Compound, Space group, System, Theory, Remark, Result
fluorine-passivated Si(111) surface with one F per outermost Si atom, -, -, r2SCAN on r2SCAN+rVV10 geometries, an idealized termination, "electronic dielectric constant (in the middle of a thin slab, along its normal) 11.0"
gallium mononitride (GaN), -, "W_i defect, total magnetic moment 1 μB for q = +3 and 2 μB for q = +2, metastable configuration at q = +3", r²SCAN, such values missed their lab check, emission width at 0 K (electron capture at charge +3) 0.40 eV
non-crystalline In–Ga–Zn oxide with [In]:[Ga]:[Zn] = 2:1:3, -, "O atom (of a hydroxyl; neighbours Zn at 2.03 Å (which has 3 O), Zn at 2.08 Å (5 O), Zn at 2.09 Å (4 O), Zn at 2.20 Å (5 O); H at 1.059 Å; 1.06 Å from the defect) at interstitial H (charge -1; as a hydroxyl; nearest metals Zn at 2.3 Å, Zn at 2.4 Å, Zn at 2.5 Å, In at 2.5 Å and Zn at 2.7 Å)", r²SCAN, "such values missed their lab check; a learned potential made the glass; it may ionize in a larger cell; metals trap two of the electrons, and in HSE06 such forms are almost never as stable as charge +1; includes a lasting rearrangement of the glass", quadrupole coupling C_Q of ¹⁷O 1.35 MHz; field-gradient asymmetry η 0.81
"amorphous SiO2 with a methylated surface, used as a model of SiOCH, having 2.8 Si-CH3 and 1.4 OH per square nanometer", -, "reaction O-H* + MoCp2H2 → O-MoH2(C5H5)* + CpH (MoCp2H2 = bis(cyclopentadienyl)dihydridomolybdenum), slab cell with a surface area of 1.45 nm²", optB88-vdW//r2SCAN+rVV10, not checked against measurements; one patch of a glass that a learned potential made; the slab may have a lower form, "reaction energy (from the separated reactants to the adsorbed products) -0.51 eV; reaction energy (from the separated reactants to the separated products) 0.95 eV; reaction energy (from the separated reactants to the separated products, with the surface annealed) 0.68 eV; desorption energy of the gaseous product 1.46 eV"
amorphous HfO2 surface with an OH density of 6.7 nm⁻², -, "reaction OH* + CF3COOH → O2CCF3* + H2O, cell footprint 1.19 nm², gas pressure set to 10 Pa", transition-state theory on r2SCAN+rVV10, not checked against measurements; an upper limit; one patch of a glass that a learned potential made; with estimated vibrations, Arrhenius activation energy of desorption of the gaseous product (250 °C) 0.67 eV; log10 of the prefactor of desorption of the gaseous product in s⁻¹ (250 °C) 15.8; log10 of the rate constant of desorption of the gaseous product in s⁻¹ (250 °C) 9.3
thermal atomic layer deposition of TaSi2 from TaF5 followed by SiH3CH3 on the Si-terminated TaSi2(10-12) surface, -, "doses: 10 Pa for 2 s then 100 Pa for 10 s, with 5 s purges", a mean-field microkinetic model on optB88-vdW//rev-vdW-DF2 (worse than guessing on published processes), "this model missed its lab check; some by-products' volatility is assumed; saturation is unsure, as dense layers rebuild the surface; no growth of TaSi2, with solid SiC favoured; that may be false, as this functional puts deposition too far uphill", net Si growth per cycle (300 °C) 0.00 atoms/nm²; net Ta growth per cycle (300 °C) 0.00 atoms/nm²
homolytic cleavage of the Si–S bond in gaseous SiS, -, -, B2GP-PLYP-D3(BJ)//ωB97X-D3(BJ), not checked against measurements, bond dissociation energy at 0 K 6.18 eV
the reaction AlI2* → AlI* + I* on Cu(111), -, -, RPBE//rev-vdW-DF2, this method puts whole depositions too far uphill, reaction energy (each species adsorbed separately) -0.13 eV
diamond (carbon), -, "Ge_C-V_C pair, charge-state-specific ground-state geometry", r²SCAN, -, "relaxation volume (charge -1, Fermi level at the valence band top) 5.4 Å³; relaxation volume (charge -1, Fermi level at the conduction band bottom) 4.6 Å³; slope of the formation energy with tensile biaxial strain in the (001) plane (charge -1, Fermi level at the valence band top, minimum over orientations) -308 meV/%; slope of the formation energy with tensile biaxial strain in the (001) plane (charge -1, Fermi level at the valence band top, maximum over orientations) -255 meV/%; slope of the formation energy with tensile strain under uniaxial stress along [110] (charge -1, Fermi level at the valence band top, minimum over orientations) -324 meV/%; slope of the formation energy with tensile strain under uniaxial stress along [110] (charge -1, Fermi level at the valence band top, maximum over orientations) 21 meV/%"
"aqueous oxidation of the Si-Ge bond of SiH-Ge at a corner of a ten-atom cage cut from silicon and capped with H, as on a (111) face, with Si elsewhere (a cluster model of SiGe) by H2O2", -, "explicit solvation by 3 extra waters, 1 molar etchant, oxidation in more than one elementary step", ωB97M-V/SMD//B3LYP-D4, this method missed its lab check, "electronic energy of the reactant complex relative to the separated reactants -22.4 kJ/mol; electronic energy of the first transition state relative to the separated reactants (Si-O forms and 2 H transfers) 47.1 kJ/mol; electronic energy of the intermediate relative to the separated reactants (adduct) 44.5 kJ/mol; electronic energy of the second transition state relative to the separated reactants (Ge-O forms, Si-Ge breaks, O-O breaks and H transfer) 88.1 kJ/mol; electronic energy of the product complex relative to the separated reactants -432.0 kJ/mol"
"SrTiO3/LaAlO3 superlattice (perovskite structure, (111) orientation)", -, "stacking: 3/1 cation planes, applied stress: none, space group: P1", PBEsol, not checked against measurements, "lowest zone-center optical phonon (40-atom cell, no LO-TO splitting) 36 cm-1; highest zone-center optical phonon (40-atom cell, no LO-TO splitting) 812 cm-1"
gallium monophosphide (GaP), -, "H_P defect, 1×10²⁰ cm⁻³ neutral defects, hydrogen relaxed off-site into a vacancy–interstitial-like configuration", PBEsol (partly with r2SCAN force constants) + T-matrix and Boltzmann transport, the same calculation in r2SCAN missed its lab check, lattice thermal conductivity at 200 K 42.5 W/(m K); lattice thermal conductivity at 400 K 24.3 W/(m K); lattice thermal conductivity at 600 K 17.7 W/(m K)
Al0.25Ga0.75As/GaAs(001) with the Al0.25Ga0.75As coherently strained to the substrate, -, As atom (bonded to 4 Ga at 2.45 to 2.46 Å; 0.7 Å into the GaAs from the interface) in a stack, HSE06 ΔSCF, atoms' shifts narrowly missed their lab check; one small model of the interface; the alloy is an ordered stand-in, core-level As 3d binding-energy shift (relative to the mean line inside the GaAs) 0.01 eV
neutral Co atom interacting with a neutral Xe atom in vacuum, -, "lowest state found, E_int/V_nn, with V_nn the nuclear repulsion energy", scalar-relativistic r2SCAN, not checked against measurements; r2SCAN's free Co atom has a configuration that isn't the lowest in CCSD(T), screening function (1.6 Å apart) 0.000893; screening function (1.8 Å apart) 0.000421; screening function (2 Å apart) 0.000200; screening function (2.2 Å apart) 8.67e-05; screening function (2.4 Å apart) 2.67e-05; screening function (2.6 Å apart) 1.78e-06
gas-phase oxidative addition Rh(C2H4)Cp + H2 → RhH2(C2H4)Cp, -, -, ωB97X-D3(BJ), -, Hirshfeld charge on the Rh in the first reactant 0.31 e; H-H distance (reacting bond in the second reactant) 0.76 Å; H-H Mayer bond order (reacting bond in the second reactant) 1.00
am-Ga2O3, -, "Ga atom (neighbours O at 1.86, 1.89, 1.89, 1.97 and 2.04 Å; nearest metal Ga at 2.93 Å; 2.09 Å from the defect) at an O vacancy (charge +2; the missing O was bonded to 3 Ga; nearest metals Ga at 2.1 Å, Ga at 2.1 Å, Ga at 2.3 Å, Ga at 2.7 Å and Ga at 3.1 Å)", LAK ΔSCF on r2SCAN geometries, "not checked against measurements; a learned potential made the glass; without the cell's charged background, about 0.2 eV higher per unit of positive charge", core-level Ga 2p binding-energy shift (relative to its element's mean in the defect-free film) 0.26 eV
tetragonal hafnium(IV) silicate (HfSiO4), I4_1/amd, "H_i defect, charge 0, spin 1/2, about C2 symmetry, nucleus: O with 1 Si at 1.64 Å and 2 Hf at 2.12 to 2.29 Å, 1.92 Å from the atom with the most spin, mean of 2 alike", HSE06, this charge is never the stable one, isotropic ¹⁷O hyperfine coupling a -52.9 MHz; axial ¹⁷O hyperfine coupling b (A∥ = a + 2b) -19.9 MHz; quadrupole coupling eQVzz/h of ¹⁷O -2.68 MHz; field-gradient asymmetry η 0.54; net spin on the atom (in its Voronoi cell) 0.111 electrons; net s spin on the atom (in its PAW sphere) 0.007 electrons
anatase TiO2 with 1 Hf for Ti in 8 formula units, -, "stress-free, space group P-42m", HSE06 on r2SCAN+rVV10 geometries, not checked against measurements, calculated band gap 3.69 eV
the aqueous cleavage of the Ge-H bond of GeH3-H by water, -, "3 further explicit waters, in pure water, direct path with no adduct", ωB97M-V/SMD//B3LYP-D4, this method missed its lab check; ωB97M-V's barriers for Ge and SiGe are far above those from measured etch rates, gas-phase electronic part of the Gibbs energy barrier at 25 °C 192.6 kJ/mol; continuum solvation part of the Gibbs energy barrier at 25 °C -37.2 kJ/mol; zero-point part of the Gibbs energy barrier at 25 °C -4.2 kJ/mol; thermal enthalpy part of the Gibbs energy barrier at 25 °C -4.1 kJ/mol; entropic (-TΔS) part of the Gibbs energy barrier at 25 °C 40.8 kJ/mol
cubic wolfram (W), Im-3m, "free-standing [100] NW (diameter 0.44 nm), periodic cell of 3 atoms, current parallel to the wire, at 300 K", PBEsol on rescaled r2SCAN geometries, not checked against measurements, ballistic conductance (Fermi level shifted by -0.2 eV) 2.22 G₀; ballistic conductance (Fermi level shifted by -0.1 eV) 3.01 G₀; ballistic conductance (Fermi level shifted by +0.1 eV) 2.66 G₀; ballistic conductance (Fermi level shifted by +0.2 eV) 3.36 G₀
cubic molybdenum (Mo), Im-3m, "interstitial boron atom at the 1/2⟨111⟩ screw dislocation, b = 1/2⟨111⟩, line direction ⟨111⟩, defect spacing of 8.1 Å along the line", PBEsol, the same calculation in r2SCAN missed its lab check in other metals, binding energy to the dislocation (positive if they attract) 1.86 eV
the gas-phase dissociative ionization e⁻ + Zn(allyl) → Zn + allyl⁺ + 2 e⁻, -, -, B2GP-PLYP-D3(BJ)//ωB97X-D3(BJ), not checked against measurements, thermochemical threshold energy at 0 K 8.07 eV
aqueous cleavage of the Si-O bond of Si(OH)3-OAl(OH)3⁻ (a cluster model of a silicate of Al) by F⁻, -, "microsolvated by 3 extra waters, 1 mol/L etchant, associative route", LC-ωPBE-D3(BJ)/SMD//B3LYP-D4, "this method missed its lab check; continuum solvation is poor at so high a charge; includes the metal's uptake of water; the metal may hold too few waters; forms with a further bridge, which can be much lower, were left out", "Gibbs energy of the reactant complex relative to the separated reactants (25 °C) 23.5 kJ/mol; Gibbs energy of the first transition state relative to the separated reactants (Si-F forms, 25 °C) 72.0 kJ/mol; Gibbs energy of the intermediate relative to the separated reactants (adduct, 25 °C) 68.3 kJ/mol; Gibbs energy of the second transition state relative to the separated reactants (Si-O breaks and 2 H transfers, 25 °C) 108.9 kJ/mol; Gibbs energy of the product complex relative to the separated reactants (25 °C) 67.5 kJ/mol"
interstitial H near the interface of Al2O3 on As-terminated In0.5Ga0.5As(001), -, "d = 1.6 Å into In0.5Ga0.5As from interface #2, lower As-term. In0.5Ga0.5As(001) face/Al2O3, CN = 1 (As) for q = +1, CN = 1 (As) for q = -1", r²SCAN, one site in one model; one charge is only metastable; its depth differs with its charge; the same calculation in HSE06 missed its lab check, transition level above valence band of In0.5Ga0.5As (+1/-1) 0.32 eV; transition level above valence band of In0.5Ga0.5As (0/-1) 0.25 eV